Simulation summary

hexagonal lanthanum oxide (P-3m1, #164), defect pair of N at the O position and Si at the La position (N(O)–Si(La)), charge +1, spin 1/2, on the O site with 6 La at a mean 2.73 Å, about Cs symmetry by DD-PBE0 on HSE06 geometries (remark: this charge is never the stable one) → sum of La atomic spin populations 0.05 electrons, sum of N atomic spin populations 0.88 electrons, sum of O atomic spin populations 0.07 electrons, sum of Si atomic spin populations 0.00 electrons
tetragonal ZrSiO4 (zirconium silicate) (I4_1/amd, #141), La at the Zr position (La(Zr)), charge +1, spin 1, about C1 symmetry by DFT-HSE06 (remark: the defect's images may have set the spin's place) → sum of La atomic spin populations 0.01 electrons, sum of O atomic spin populations 2.06 electrons, sum of Si atomic spin populations -0.03 electrons, sum of Zr atomic spin populations -0.04 electrons